DFT results

[PET-OMat-S+D3(BJ) (machine-learned potential)] NaBe2Zn2P3 (No. 160), R3m-ordered, unlike-pair fraction 67%: VRH shear modulus G = 36.33 GPa, Hill-averaged Young's modulus = 91.39 GPa, ω_max(Γ) of the simulation cell = 627.0 cm^-1, relative energy vs. the R-3m ordering with 67% heteroatomic pairs = -26.88 meV/atom, ν_H = 0.258, polycrystalline longitudinal sound velocity = 5.683 km/s
[DFT-PBEsol] Cd2SnS3 (No. 71): volume = 21.0 Å³/atom
[v2-sregTM] BaAg4Sb2 (R-3m): density of states N(E) averaged over approximately E_F ± 0.2 eV = 0.160 states/eV per atom
[DFT-PBEsol] Tm3PbB (Pm-3m): volume = 24.2 Å³/atom
[DFT (r2SCAN)] MgTiCdGa (Pmmm), -0.5% biaxial strain in the (010) plane: volume = 17.6 Å³/atom
[WC] ordered Rb0.25K0.75I (No. 65): volume = 44.8 Å³/atom
[DFT (r2SCAN)] Ag4Co3IrTe8 (No. 166), (0001) biaxial strain, ε = -3%: theoretical electronic band gap = 0.00 eV
[DFT (r2SCAN)] Sc7Ni2Te2 (No. 44), uniaxially strained by -3% along [100]: density of states N(E) averaged over approximately E_F ± 0.4 eV = 0.809 states/eV per atom, E_strain = 6.573 meV/atom, stress along the uniaxial loading direction (positive for tension) = -3.373 GPa